Cs<sub>2</sub>ZnSF<sub>2</sub> (Pnma, No. 62) by DD-r2SCANH with spin-orbit coupling → excess of the least direct gap over the band gap by DD-r2SCANH 0.25 eV